With MS1, we obtain for neutral Zn on the Rh site in tetragonal RhTaZn2 (P4mm) (32-atom cell) a DOS within ~0.4 eV of EF of 0.474 states/eV per atom.
With DFT (LDA), we obtain for Pt2CuAl3 (P-4m2) a DOS within ~0.4 eV of EF of 0.383 states/eV per atom.
Calculations on neutral Mn on the Fe site in tetragonal Co4FeMn3 (P4/mmm) (32-atom cell) with DFT-PBEsol yield a DOS within ~0.4 eV of EF of 0.827 states/eV per atom, a degree of spin polarisation around EF of 60.51 %, a total spin magnetic moment of the cell of 66.19 μ_B and a largest local magnetic moment (spin contribution) of 2.823 μ_B.
Calculations on substitutional Sb on the Sn site in cubic Ba3Pt4Sn4 (I-43m) (12.5% Sb) with DFT-r2SCAN yield a DOS within ~0.4 eV of EF of 0.540 states/eV per atom.
Calculations on substitutional Li on the Ag site (site 1 of 4) in orthorhombic Ag8Ba3 (Immm) (1 in 24) with DFT-PBEsol (remark: doubtful: it relaxed to a cell whose proportions differ from the given one's by over 8%) yield a DOS within ~0.4 eV of EF of 0.394 states/eV per atom.
With DFT-PBEsol, we obtain for Si substituting for Al (site 3 of 4) in ScHf3Al8 (P3m1) (1 in 24) a DOS within ~0.4 eV of EF of 0.396 states/eV per atom.
With r2SCAN+rVV10, we obtain for substitutional Ru on the Fe site in cubic Fe4MnSc (F-43m) (1 in 16) a DOS within ~0.4 eV of EF of 0.989 states/eV per atom, a degree of spin polarisation around EF of -37.43 %, a total spin magnetic moment of the cell of 47.25 μ_B and a largest local magnetic moment (spin contribution) of 3.788 μ_B.
With mBEEF, we obtain for AlB2-type B2Zr a DOS within ~0.4 eV of EF of 0.100 states/eV per atom.